PBEsol ΔSCF on r2SCAN+rVV10 geometries gives a C atom (in a molecule with no bond to the surface; bonded to 3 H and S) of intact adsorbed MeSO3H on amorphous SiO2 with 4.1 Si-CH3 groups/nm² (coverage 0.69 per nm²) (remark: its lab check passed, but had no case like this; one small patch, and a learned potential made the glass) a core-level C 1s binding energy (from the vacuum level of the adsorbate-free surface, calibrated to one measured line) of 290.09 eV.
RPBE ΔSCF on r2SCAN+rVV10 geometries gives a C atom (in C9H9O3Ru; bonded to 2 H and C, and to Ru of the surface) of the adsorbed product of the step Ru(dmbd)(CO)3 → C9H9O3Ru* + H* (Ru(dmbd)(CO)3 dissociates at a C-H bond of one of the diene's methyls; dmbd = 2,3-dimethylbutadiene) on pristine Ru(0001) (coverage 0.99 per nm²) (remark: its lab check passed, but had no case like this; the product may have lower forms) a core-level C 1s binding energy (from the Fermi level, calibrated to one measured line) of 283.59 eV.